Simulation summary

compound & symmetry & system & functional & remark & result \\
\hline
Al₂Zn₃Pd₂ & C2/m & (0 0 1) surface plane, 12.6 Å thick layer & TASK & - & DOS within ~0.2 eV of EF 0.291 states/eV per atom \\
GaAl₃Sb₂As₂ & Cmm2 & - & DFT-LDA & - & electron band mass 0.12 m0 \\
Pd₅Nb₄ & I4/mmm & - & r2SCAN+SOC & - & DOS within ~0.4 eV of EF 0.786 states/eV per atom \\
V2GaC & P63/mmc & Ir substituting for Ga, 12.5% Ir & MS-B86bl & doubtful: the cell isn't fully relaxed & DOS within ~0.4 eV of EF 0.561 states/eV per atom \\
PtTaSe₅ & Cmcm & nanosheet, 1L nanosheet & DFT-LDA & - & vacuum work function 5.61 eV \\
TlCaTeI & - & Br substitutional on I (Br_{I}) in a sheet, sublattice concentration 1/9 & r2SCAN+D3(BJ) & doubtful & ionization energy 6.24 eV \\
CoPtNi2Al2 & P4mm & - & HISS & - & DOS within ~0.4 eV of EF 0.281 states/eV per atom; near-EF spin polarization -1.35 %; maximum site-projected spin moment 1.940 μ_B \\
CoRh₅La₈ & I4̄ & Ag substitutional on Rh (Ag_{Rh}) (site 1 of 2), sublattice concentration 1/10 & PBEsol+DMFT & - & maximum long-time d-shell magnetic moment in the paramagnetic phase 0.128 μ_B; maximum short-time (τ = 0) d-shell moment 1.423 μ_B \\